Relaxed structures from a DFT study of an N vacancy near the interface of Al2SiO5 on GaN(0001)

They can include metastable forms and reference structures, such as a clean host or a free molecule. Learned potentials proposed many of the starting structures, and made any amorphous part.

A periodic cell (Al30Ga75H4N74O76Si15, charge -1), relaxed in r2SCAN:
274
Lattice="11.4785 0 0 -0.4415 11.47 0 0.5053 -0.5656 23.5528" pbc="T T T"
N 3.581 0.934 0.021
N 0.459 1.672 0.05
N 7.231 8.616 0.042
N 0.991 10.147 0.031
N 2.689 3.976 0.078
N 8.067 5.564 0.072
N 10.278 7.857 0.061
N 9.373 10.881 0.072
Ga 8.452 0.735 0.504
Ga 5.378 1.506 0.496
Ga 7.563 3.744 0.547
Ga 3.634 7.546 0.545
Ga 10.676 3.015 0.639
Ga 4.503 4.529 0.578
Ga 1.409 5.309 0.624
Ga 9.868 6.016 0.612
Ga 6.689 6.837 0.628
Ga 5.841 9.841 0.571
Ga 2.814 10.564 0.591
Ga 2.236 2.203 0.681
Ga 0.581 8.344 0.658
Ga 8.929 9.091 0.726
Ga -0.338 11.386 0.711
N 8.46 0.698 2.48
N 5.388 1.457 2.47
N 7.585 3.752 2.509
N 4.507 4.514 2.54
N 3.611 7.577 2.535
N 5.838 9.892 2.533
N 2.751 10.629 2.547
N 2.28 2.207 2.601
N 10.673 2.996 2.578
N 1.415 5.317 2.567
N 9.815 6.054 2.565
N 6.715 6.822 2.581
N 0.556 8.35 2.587
N 8.939 9.11 2.638
N -0.354 11.383 2.623
Ga 6.702 0.2 3.18
Ga 3.635 0.937 3.192
Ga 0.508 1.71 3.23
Ga 8.896 2.48 3.175
Ga 5.821 3.238 3.167
Ga 2.743 4.021 3.176
Ga 11.133 4.781 3.211
Ga 8.037 5.535 3.188
Ga 4.938 6.302 3.181
Ga 1.877 7.08 3.238
Ga 10.27 7.829 3.239
Ga 7.149 8.604 3.215
Ga 4.069 9.357 3.195
Ga 1.002 10.131 3.247
Ga 9.343 10.908 3.229
N 6.701 0.196 5.138
N 3.611 0.953 5.136
N 8.901 2.475 5.125
N 5.816 3.235 5.119
N 2.735 4.03 5.115
N 11.132 4.776 5.149
N 8.039 5.53 5.142
N 4.938 6.307 5.134
N 0.501 1.704 5.157
N 1.863 7.089 5.177
N 10.27 7.843 5.181
N 7.152 8.603 5.161
N 4.059 9.376 5.156
N 0.994 10.143 5.191
N 9.355 10.901 5.169
Ga 2.276 2.246 5.745
Ga 11.569 -0.078 5.834
Ga 8.468 0.699 5.799
Ga 5.359 1.464 5.804
Ga 10.666 2.992 5.777
Ga 7.573 3.741 5.782
Ga 4.5 4.519 5.774
Ga 1.421 5.296 5.787
Ga 9.809 6.051 5.785
Ga 6.702 6.808 5.777
Ga 3.637 7.589 5.812
Ga 0.558 8.369 5.849
Ga 8.922 9.11 5.804
Ga 5.822 9.877 5.805
Ga 2.754 10.661 5.866
N 2.211 2.296 7.648
N 8.481 0.689 7.741
N 5.324 1.452 7.745
N 10.653 3.001 7.717
N 7.562 3.726 7.732
N 4.496 4.51 7.719
N 1.413 5.321 7.725
N 9.818 6.055 7.724
N 6.702 6.795 7.721
N 11.569 -0.092 7.791
N 3.647 7.586 7.753
N 0.579 8.395 7.799
N 8.937 9.098 7.751
N 5.831 9.864 7.75
N 2.766 10.686 7.836
Ga 8.041 5.521 8.317
Ga 6.687 0.204 8.354
Ga 0.491 1.722 8.353
Ga 8.911 2.476 8.378
Ga 5.781 3.211 8.412
Ga 2.723 4.037 8.358
Ga 11.143 4.772 8.351
Ga 4.938 6.277 8.403
Ga 1.891 7.082 8.406
Ga 10.289 7.838 8.38
Ga 7.164 8.575 8.363
Ga 9.35 10.875 8.428
Ga 3.51 1.075 8.517
Ga 4.07 9.357 8.466
Ga 1.028 10.178 8.532
N 8.077 5.491 10.241
N 6.761 0.166 10.261
N 0.488 1.689 10.31
N 8.948 2.475 10.334
N 2.723 4.013 10.318
N 11.17 4.751 10.297
N 1.919 7.049 10.338
N 10.357 7.805 10.318
N 7.21 8.509 10.302
N 5.759 3.108 10.356
N 4.96 6.192 10.354
N 4.158 9.221 10.408
N 9.347 10.839 10.405
N 1.099 10.21 10.542
Ga 2.394 2.092 10.616
Ga 7.547 3.726 10.854
Ga 9.839 6.025 10.853
Ga 6.73 6.727 10.878
Ga 5.934 9.821 10.889
Ga 11.546 -0.074 11.023
Ga 8.467 0.698 10.96
Ga 10.714 2.995 10.954
Ga 4.487 4.423 11.019
Ga 1.44 5.284 10.955
Ga 0.653 8.36 10.962
Ga 8.962 9.001 11.01
Ga 5.288 1.145 11.095
Ga 3.677 7.467 11.124
Ga 3.157 10.623 11.368
H 9.047 8.665 12.5
O 2.312 1.981 12.553
O 6.05 10.368 12.597
O 7.602 3.818 12.705
O 9.808 5.66 12.705
O 6.848 6.382 12.671
O 8.406 1.077 12.841
O 0.963 8.138 12.789
O 11.134 0.345 12.886
O 5.532 1.815 12.873
O 11.146 3.134 12.859
O 4.134 4.099 12.896
O 1.191 5.433 12.862
O 3.6 6.959 12.891
O 3.376 9.923 13.092
Al 0.711 1.749 13.405
Al 7.171 2.254 13.425
Al 3.881 2.168 13.54
Al 11.153 4.802 13.482
Al 8.203 5.416 13.494
Al 2.149 6.649 13.774
Al 9.564 0.168 13.877
O 8.155 10.093 14.035
Si 6.46 10.069 14.093
Si 0.548 8.793 14.209
Al 6.328 7.001 14.265
Si 4.245 4.714 14.416
Si 2.894 10.64 14.426
O 3.512 0.746 14.484
O 10.489 8.814 14.521
O 1.297 10.193 14.496
O 8.109 7.004 14.624
O 5.959 8.625 14.592
O 5.535 5.545 14.825
O 8.761 4.467 14.876
Al 8.813 8.604 14.851
O 0.901 1.74 15.091
O 7.218 2.349 15.108
O 4.039 3.185 15.103
O 2.936 5.477 15.101
O 1.18 7.526 15.106
O 6.464 -0.318 15.178
O 11.199 5.239 15.266
O 9.836 0.712 15.475
O 3.543 10.242 15.933
Si 9.768 4.753 16.025
Al 0.095 6.758 16.431
O 8.592 9.191 16.432
Al 1.052 0.827 16.493
Si 6.692 2.426 16.572
Al 5.592 -0.377 16.662
Al 3.624 2.428 16.745
O 5.309 1.528 16.822
O 10.108 3.363 16.854
O 0.747 10.601 16.918
Al 9.497 1.36 16.992
O 1.77 3.519 16.989
Al 2.771 5.06 16.95
O 9.696 6.11 16.956
O 2.685 0.995 17.24
O 6.624 3.885 17.206
O 1.455 6.185 17.43
O 11.158 8.15 17.416
Al 2.64 10.666 17.441
O 7.783 1.593 17.537
Al 11.713 3.241 17.714
O 4.022 3.914 17.722
O 3.883 6.638 17.69
O 6.7 6.791 17.726
Si 8.13 9.696 17.838
O 6.517 10.136 17.772
O 11.314 1.393 17.86
Si 0.377 9.429 17.992
O 9.366 -0.289 18.222
Al 8.425 6.744 18.216
O 2.012 9.073 18.227
O 4.199 10.857 18.262
Al 2.399 7.337 18.45
Si 5.312 6.917 18.52
Al 5.574 4.099 18.575
O 8.426 8.446 18.842
Al 10.747 0.156 19.239
O 11.308 4.11 19.167
Al 5.434 10.083 19.232
O 11.218 10.187 19.234
O 8.813 5.318 19.268
O 4.963 8.321 19.282
Al 7.535 1.732 19.385
O 9.158 2.551 19.447
O 5.378 5.596 19.541
O 6.195 2.827 19.625
Si 9.749 4.098 19.661
O 7.094 0.085 19.971
O 2.059 6.969 20.055
O 10.677 0.911 20.892
O 5.348 10.033 21.092
O 1.743 -0.364 21.29
O 7.656 1.985 21.338
O 1.411 2.573 21.296
O 10.108 3.823 21.29
O 2.321 4.734 21.303
O 9.383 7.308 21.299
O 6.352 7.503 21.341
O 8.04 9.863 21.346
O 4.602 2.619 21.402
O 0.231 8.652 21.45
O 2.927 9.055 21.354
Al 9.428 2.148 21.534
Si 6.233 2.942 21.509
O 6.692 4.485 21.491
Al 5.666 5.882 21.503
O 0.267 6.028 21.463
Si 2.419 6.362 21.495
O 4.05 6.686 21.495
Al 4.606 8.444 21.528
Si 6.755 10.81 21.486
Al 0.451 4.24 21.562
Al 0.824 0.997 21.749
Al 7.926 8.145 21.694
Al 3.043 3.213 21.787
Si 1.517 9.599 21.811
Si 10.868 7.323 21.858
H 4.039 0.366 22.553
H 8.535 5.013 22.605
H 9.876 10.237 22.606
N 7.174 -0.331 23.255
N 9.457 1.941 23.425
N 6.306 2.702 23.409
N 2.31 6.535 23.363
N 11.685 4.18 23.503
N 5.469 5.729 23.522
N 4.625 8.746 23.491

A periodic cell (Al30Ga75H4N74O76Si15, net moment 1 μB), relaxed in r2SCAN:
274
Lattice="11.4785 0 0 -0.4415 11.47 0 0.5053 -0.5656 23.5528" pbc="T T T"
N 3.585 0.93 0.027
N 7.234 8.614 0.044
N 0.994 10.143 0.036
N 0.464 1.669 0.056
N 2.693 3.971 0.083
N 8.071 5.561 0.075
N 10.28 7.853 0.064
N 9.378 10.878 0.077
Ga 8.456 0.731 0.501
Ga 5.382 1.502 0.496
Ga 7.568 3.741 0.547
Ga 3.636 7.542 0.541
Ga 10.681 3.011 0.643
Ga 4.506 4.525 0.578
Ga 1.412 5.304 0.625
Ga 9.873 6.012 0.61
Ga 6.693 6.834 0.625
Ga 5.845 9.839 0.567
Ga 2.816 10.56 0.59
Ga 2.24 2.199 0.684
Ga 0.583 8.34 0.657
Ga 8.934 9.087 0.724
Ga -0.333 11.383 0.715
N 8.467 0.694 2.483
N 5.393 1.454 2.476
N 7.593 3.749 2.513
N 4.51 4.509 2.547
N 3.614 7.572 2.537
N 5.843 9.888 2.534
N 2.287 2.202 2.609
N 10.682 2.989 2.587
N 1.421 5.309 2.575
N 9.822 6.049 2.568
N 6.72 6.818 2.582
N 0.56 8.344 2.591
N 8.945 9.106 2.64
N 2.755 10.626 2.553
N -0.348 11.381 2.632
Ga 6.71 0.195 3.172
Ga 3.641 0.933 3.189
Ga 0.518 1.707 3.237
Ga 8.903 2.476 3.172
Ga 5.829 3.237 3.16
Ga 2.747 4.013 3.18
Ga 11.138 4.776 3.21
Ga 8.043 5.533 3.182
Ga 4.943 6.298 3.174
Ga 1.881 7.074 3.235
Ga 10.274 7.824 3.234
Ga 7.154 8.6 3.208
Ga 4.074 9.351 3.185
Ga 1.005 10.125 3.242
Ga 9.348 10.904 3.226
N 6.712 0.191 5.136
N 3.622 0.946 5.147
N 8.913 2.471 5.128
N 5.827 3.238 5.12
N 2.74 4.015 5.133
N 8.045 5.53 5.142
N 4.944 6.304 5.133
N 0.519 1.7 5.178
N 11.139 4.77 5.155
N 1.867 7.08 5.18
N 10.272 7.839 5.183
N 7.156 8.601 5.16
N 4.064 9.369 5.155
N 0.996 10.135 5.194
N 9.362 10.897 5.173
Ga 11.572 -0.084 5.831
Ga 8.478 0.696 5.793
Ga 5.379 1.465 5.778
Ga 2.293 2.234 5.762
Ga 10.677 2.988 5.778
Ga 7.589 3.742 5.77
Ga 4.507 4.52 5.766
Ga 1.427 5.288 5.787
Ga 9.815 6.046 5.779
Ga 6.707 6.806 5.77
Ga 3.641 7.581 5.803
Ga 0.559 8.358 5.84
Ga 8.925 9.105 5.798
Ga 5.827 9.872 5.793
Ga 2.758 10.647 5.842
N 8.488 0.687 7.743
N 5.356 1.465 7.732
N 2.251 2.264 7.705
N 10.675 2.989 7.727
N 7.585 3.731 7.726
N 4.501 4.517 7.718
N 1.425 5.302 7.733
N 9.828 6.048 7.723
N 6.705 6.798 7.72
N 5.828 9.867 7.746
N 11.57 -0.097 7.798
N 3.646 7.581 7.751
N 0.578 8.382 7.798
N 8.934 9.095 7.752
N 2.763 10.672 7.832
Ga 6.701 0.198 8.338
Ga 8.049 5.53 8.31
Ga 3.578 1.031 8.43
Ga 0.503 1.708 8.365
Ga 8.925 2.474 8.373
Ga 5.806 3.241 8.378
Ga 2.741 4.034 8.369
Ga 11.149 4.766 8.352
Ga 4.944 6.284 8.398
Ga 1.891 7.071 8.399
Ga 10.283 7.832 8.372
Ga 7.16 8.578 8.363
Ga 4.073 9.346 8.447
Ga 9.348 10.869 8.426
Ga 1.013 10.161 8.507
N 8.075 5.513 10.236
N 6.708 0.197 10.256
N 0.523 1.675 10.326
N 8.957 2.472 10.334
N 5.782 3.178 10.325
N 2.743 4.003 10.336
N 11.173 4.744 10.302
N 1.909 7.04 10.333
N 10.33 7.804 10.312
N 7.172 8.54 10.305
N 4.954 6.22 10.355
N 4.113 9.25 10.398
N 9.323 10.845 10.406
N 1.055 10.187 10.534
Ga 2.377 2.132 10.726
Ga 7.579 3.752 10.851
Ga 9.835 6.022 10.855
Ga 6.727 6.749 10.886
Ga 5.884 9.851 10.903
Ga 11.513 -0.076 11.042
Ga 8.439 0.702 10.963
Ga 5.307 1.327 10.971
Ga 10.72 2.99 10.963
Ga 4.5 4.465 11.04
Ga 1.436 5.28 10.965
Ga 0.611 8.321 10.959
Ga 8.932 9.005 11.013
Ga 3.659 7.472 11.124
Ga 2.946 10.519 11.297
H 9.031 8.653 12.497
O 2.285 2.002 12.618
O 6.038 10.384 12.599
O 7.574 3.812 12.699
O 9.795 5.651 12.702
O 6.838 6.38 12.672
O 8.373 1.076 12.835
O 5.477 1.793 12.805
O 0.955 8.152 12.774
O 11.109 0.35 12.893
O 11.136 3.133 12.865
O 4.144 4.114 12.907
O 1.185 5.432 12.866
O 3.581 6.992 12.893
O 3.36 10.046 13.033
Al 7.126 2.243 13.406
Al 0.671 1.748 13.451
Al 11.142 4.804 13.49
Al 8.191 5.41 13.502
Al 3.87 2.182 13.57
Al 2.151 6.634 13.794
Al 9.53 0.171 13.884
O 8.142 10.088 14.026
Si 6.449 10.073 14.093
Si 0.54 8.793 14.202
Al 6.331 7.01 14.272
Si 4.257 4.719 14.437
Si 2.881 10.672 14.424
O 3.496 0.776 14.525
O 10.482 8.828 14.502
O 1.299 10.191 14.475
O 8.108 7.008 14.621
O 5.939 8.63 14.582
O 5.544 5.555 14.834
O 8.76 4.457 14.874
Al 8.813 8.609 14.855
O 0.868 1.73 15.128
O 7.128 2.372 15.08
O 4.049 3.194 15.117
O 2.941 5.481 15.106
O 1.167 7.522 15.096
O 6.457 -0.31 15.174
O 11.195 5.236 15.267
O 9.786 0.74 15.467
O 3.54 10.239 15.911
Si 9.763 4.748 16.029
Al 0.089 6.753 16.439
O 8.595 9.211 16.427
Al 1.056 0.828 16.531
Si 6.674 2.432 16.57
Al 5.598 -0.376 16.668
O 5.3 1.526 16.837
Al 3.621 2.425 16.768
O 10.109 3.363 16.858
O 0.749 10.592 16.905
Al 9.495 1.365 17.004
O 1.775 3.515 16.993
Al 2.775 5.06 16.97
O 9.691 6.109 16.953
O 6.618 3.89 17.207
O 2.688 0.988 17.264
O 1.454 6.185 17.431
O 11.151 8.152 17.407
Al 2.642 10.653 17.435
O 7.775 1.6 17.521
Al 11.714 3.243 17.72
O 4.022 3.913 17.736
O 3.881 6.63 17.694
O 6.699 6.791 17.724
Si 8.13 9.701 17.838
O 6.517 10.138 17.768
O 11.313 1.393 17.87
Si 0.374 9.427 17.987
O 9.362 -0.281 18.224
Al 8.422 6.742 18.223
O 2.009 9.067 18.222
O 4.199 10.84 18.252
Si 5.312 6.915 18.522
Al 2.4 7.335 18.456
Al 5.578 4.1 18.584
O 8.428 8.448 18.835
Al 10.742 0.154 19.249
O 11.309 4.11 19.171
Al 5.435 10.079 19.233
O 11.218 10.188 19.227
O 8.812 5.313 19.268
O 4.962 8.318 19.282
Al 7.536 1.729 19.381
O 9.159 2.545 19.437
O 5.382 5.597 19.547
O 6.199 2.825 19.628
Si 9.747 4.093 19.662
O 7.092 0.082 19.968
O 2.06 6.965 20.059
O 10.677 0.907 20.9
O 5.35 10.031 21.093
O 1.742 -0.368 21.294
O 7.66 1.979 21.339
O 1.412 2.57 21.3
O 10.106 3.816 21.291
O 2.324 4.729 21.307
O 9.384 7.306 21.299
O 6.353 7.502 21.345
O 8.043 9.863 21.346
O 4.606 2.616 21.407
O 2.929 9.05 21.359
Al 9.43 2.143 21.541
Si 6.237 2.938 21.51
O 6.695 4.481 21.495
Al 5.67 5.88 21.503
O 0.268 6.023 21.467
Si 2.423 6.357 21.498
O 4.053 6.683 21.501
Al 4.608 8.441 21.53
O 0.233 8.648 21.452
Si 6.756 10.809 21.484
Al 0.453 4.236 21.562
Al 7.929 8.145 21.694
Al 0.827 0.993 21.754
Al 3.046 3.208 21.789
Si 1.519 9.595 21.813
Si 10.87 7.318 21.858
H 4.041 0.364 22.559
H 8.539 5.009 22.608
H 9.885 10.234 22.611
N 7.177 -0.335 23.257
N 9.462 1.937 23.432
N 6.311 2.698 23.414
N 2.312 6.53 23.369
N 11.688 4.175 23.508
N 5.473 5.724 23.527
N 4.628 8.743 23.495

A periodic cell (Al30Ga75H4N74O76Si15, charge +1), relaxed in r2SCAN:
274
Lattice="11.4785 0 0 -0.4415 11.47 0 0.5053 -0.5656 23.5528" pbc="T T T"
N 3.581 0.921 0.033
N 0.986 10.131 0.039
N 0.46 1.658 0.057
N 2.692 3.957 0.082
N 8.068 5.549 0.082
N 10.272 7.841 0.06
N 7.229 8.607 0.056
N 9.372 10.867 0.086
Ga 8.449 0.713 0.522
Ga 5.379 1.496 0.495
Ga 3.634 7.531 0.546
Ga 7.562 3.735 0.567
Ga 4.505 4.511 0.577
Ga 1.408 5.287 0.625
Ga 9.87 6 0.612
Ga 6.69 6.825 0.636
Ga 5.839 9.834 0.573
Ga 2.808 10.553 0.599
Ga 2.236 2.189 0.692
Ga 10.686 2.999 0.663
Ga 0.575 8.326 0.655
Ga 8.932 9.075 0.734
Ga -0.339 11.375 0.722
N 8.46 0.686 2.499
N 5.389 1.447 2.481
N 7.589 3.741 2.53
N 3.612 7.56 2.542
N 5.839 9.884 2.539
N 2.284 2.192 2.62
N 10.682 2.978 2.607
N 4.505 4.497 2.553
N 1.42 5.293 2.581
N 9.819 6.038 2.574
N 6.716 6.811 2.593
N 0.553 8.331 2.591
N 2.749 10.617 2.563
N -0.355 11.377 2.642
N 8.939 9.099 2.651
Ga 6.703 0.189 3.184
Ga 3.639 0.926 3.202
Ga 8.9 2.467 3.19
Ga 5.824 3.228 3.173
Ga 2.746 3.999 3.198
Ga 11.136 4.769 3.221
Ga 8.039 5.527 3.194
Ga 4.941 6.285 3.182
Ga 1.877 7.061 3.234
Ga 10.265 7.814 3.239
Ga 7.146 8.596 3.219
Ga 4.074 9.34 3.186
Ga 0.994 10.113 3.24
Ga 9.341 10.897 3.239
Ga 0.521 1.698 3.257
N 6.706 0.191 5.148
N 5.825 3.231 5.135
N 4.943 6.289 5.146
N 3.624 0.934 5.171
N 0.527 1.697 5.207
N 8.911 2.466 5.151
N 2.741 3.994 5.165
N 11.137 4.765 5.17
N 8.04 5.529 5.156
N 1.864 7.066 5.185
N 10.257 7.832 5.19
N 7.144 8.602 5.176
N 4.068 9.355 5.156
N 0.976 10.124 5.194
N 9.349 10.897 5.188
Ga 11.558 -0.088 5.838
Ga 8.463 0.693 5.82
Ga 5.386 1.464 5.797
Ga 2.299 2.215 5.807
Ga 10.676 2.983 5.791
Ga 7.584 3.743 5.785
Ga 4.512 4.508 5.791
Ga 1.427 5.275 5.798
Ga 9.809 6.04 5.789
Ga 6.703 6.806 5.783
Ga 3.64 7.569 5.8
Ga 0.546 8.342 5.829
Ga 8.913 9.105 5.809
Ga 5.823 9.881 5.813
Ga 2.746 10.617 5.816
N 10.686 2.987 7.745
N 7.581 3.74 7.742
N 9.824 6.043 7.738
N 6.702 6.81 7.74
N 11.544 -0.092 7.812
N 8.463 0.696 7.778
N 5.359 1.477 7.758
N 2.287 2.212 7.794
N 4.512 4.507 7.754
N 1.434 5.28 7.753
N 3.645 7.571 7.751
N 0.559 8.36 7.788
N 8.916 9.105 7.768
N 5.818 9.9 7.776
N 2.734 10.615 7.796
Ga 3.619 0.928 8.349
Ga 8.043 5.537 8.332
Ga 6.68 0.232 8.43
Ga 0.5 1.701 8.391
Ga 8.921 2.487 8.376
Ga 5.822 3.24 8.442
Ga 2.756 4.013 8.387
Ga 11.148 4.767 8.362
Ga 4.944 6.286 8.408
Ga 1.889 7.066 8.387
Ga 10.259 7.835 8.368
Ga 7.139 8.598 8.383
Ga 4.071 9.334 8.43
Ga 9.318 10.879 8.45
Ga 0.971 10.14 8.464
O 3.499 0.878 10.316
N 8.948 2.508 10.324
N 11.181 4.763 10.329
N 8.079 5.554 10.265
N 1.907 7.063 10.326
N 10.294 7.835 10.31
N 7.119 8.596 10.329
N 6.627 0.304 10.365
N 0.482 1.695 10.367
N 5.831 3.251 10.399
N 2.763 3.996 10.363
N 4.94 6.27 10.371
N 4.07 9.323 10.387
N 9.271 10.877 10.444
N 0.959 10.173 10.49
Ga 2.238 2.239 10.887
Ga 7.61 3.785 10.909
Ga 1.458 5.308 10.945
Ga 9.84 6.056 10.852
Ga 6.719 6.792 10.896
Ga 0.57 8.314 10.94
Ga 5.836 9.935 10.938
Ga 11.463 -0.065 11.045
Ga 8.392 0.77 10.995
Ga 10.679 3.017 10.97
Ga 4.527 4.509 11.05
Ga 8.887 9.03 11.027
Ga 3.652 7.534 11.117
Ga 2.77 10.528 11.123
Ga 5.391 1.528 11.402
H 8.971 8.611 12.506
O 2.183 2.122 12.738
O 7.871 3.885 12.732
O 9.9 5.784 12.731
O 6.881 6.42 12.689
O 0.977 8.175 12.741
O 6.051 10.397 12.655
O 8.522 1.223 12.833
O 11.149 0.338 12.93
O 11.056 3.167 12.93
O 4.236 4.137 12.922
O 1.277 5.434 12.863
O 3.624 7.112 12.905
O 3.312 10.405 12.862
Al 0.609 1.78 13.523
Al 3.874 2.224 13.504
Al 11.218 4.867 13.465
Al 8.287 5.514 13.471
Al 9.568 0.217 13.845
Al 2.227 6.648 13.803
Al 8.262 2.632 13.977
O 8.224 10.166 14.026
Si 6.524 10.13 14.132
Si 0.579 8.806 14.171
Al 6.384 7.022 14.3
O 1.345 10.197 14.434
Si 2.881 10.785 14.359
Si 4.325 4.723 14.465
O 10.523 8.839 14.492
O 3.469 0.889 14.573
O 6.113 8.66 14.641
O 8.188 6.969 14.652
O 8.855 4.315 14.83
Al 8.851 8.62 14.825
O 6.854 2.485 14.939
O 5.588 5.588 14.867
O 4.065 3.214 15.111
O 2.996 5.504 15.101
O 1.213 7.54 15.073
O 6.536 -0.266 15.215
O 9.395 1.346 15.202
O 0.666 1.615 15.2
O 11.209 5.277 15.248
O 3.567 10.286 15.825
Si 9.815 4.767 16.03
Al 0.141 6.786 16.41
O 8.641 9.304 16.366
Si 6.602 2.459 16.495
Al 1.102 0.827 16.607
Al 5.621 -0.357 16.665
Al 3.624 2.416 16.741
O 5.272 1.524 16.83
O 10.156 3.406 16.87
O 1.785 3.5 16.929
O 9.659 6.119 16.914
O 0.771 10.576 16.875
Al 9.472 1.526 16.969
Al 2.803 5.061 16.959
O 6.585 3.906 17.173
O 2.714 0.978 17.294
O 7.732 1.632 17.427
O 1.467 6.175 17.418
O 11.159 8.153 17.388
Al 2.667 10.62 17.385
Al 0.282 3.252 17.734
O 4.008 3.898 17.738
O 3.887 6.619 17.689
O 6.714 6.795 17.725
O 11.312 1.408 17.844
Si 8.148 9.73 17.79
O 6.533 10.136 17.756
Si 0.38 9.43 17.978
O 9.366 -0.222 18.126
Al 8.431 6.743 18.23
O 2.014 9.055 18.206
O 4.213 10.803 18.212
Si 5.322 6.907 18.518
Al 2.411 7.324 18.466
Al 5.571 4.093 18.577
O 8.47 8.47 18.766
Al 10.71 0.183 19.223
O 11.339 4.095 19.187
O 8.848 5.305 19.247
Al 5.446 10.063 19.218
O 11.195 10.216 19.186
Al 7.544 1.735 19.335
O 9.173 2.537 19.281
O 4.963 8.31 19.265
O 5.387 5.591 19.538
O 6.208 2.824 19.611
Si 9.756 4.06 19.636
O 7.104 0.087 19.95
O 2.05 6.948 20.063
O 10.659 0.909 20.891
O 5.349 10.032 21.076
O 1.723 -0.388 21.288
O 7.695 2.004 21.297
O 1.415 2.554 21.293
O 10.089 3.759 21.262
O 2.317 4.72 21.309
O 9.368 7.311 21.289
O 6.348 7.505 21.345
O 8.039 9.854 21.332
O 4.618 2.632 21.395
O 0.229 8.628 21.443
O 2.924 9.041 21.358
Si 6.252 2.944 21.496
Al 0.445 4.219 21.549
O 6.708 4.486 21.486
Al 5.674 5.878 21.51
O 0.225 5.995 21.453
Si 2.434 6.345 21.502
O 4.057 6.679 21.495
Al 4.605 8.443 21.539
Si 6.757 10.806 21.471
Al 9.436 2.112 21.607
Al 7.921 8.143 21.715
Al 0.823 0.981 21.751
Al 3.048 3.199 21.787
Si 1.51 9.58 21.814
Si 10.855 7.303 21.851
H 4.036 0.352 22.565
H 8.528 4.994 22.614
H 9.879 10.224 22.619
N 7.176 -0.339 23.248
N 6.319 2.688 23.403
N 2.308 6.517 23.366
N 9.458 1.922 23.47
N 11.68 4.158 23.503
N 5.471 5.714 23.529
N 4.623 8.737 23.5
